{"compound": "SrCoSi", "space_group": "No. 129", "system": "no spin", "method": "DFT (r2SCAN)", "formation energy per atom [eV/atom]": -0.42}